DFT results

Crystal; System; Method; Remark; Oxygen-17 quadrupolar coupling C_Q [MHz]; Electric field gradient asymmetry parameter
low-density non-crystalline InGaZnO4 (mass density 5.24 g/cm³); "O atom (bonded to 2 In and 1 Zn; 3.95 Å from the defect) at interstitial H (charge -1; as a hydroxyl; nearest metals In at 2.4 Å, In at 2.5 Å, Zn at 2.6 Å, Zn at 2.8 Å and Ga at 3.1 Å)"; r²SCAN; "such values missed their lab check; a learned potential made the glass; metals trap two of the electrons, and in HSE06 such forms are almost never as stable as charge +1; includes a lasting rearrangement of the glass"; 5.87; 0.50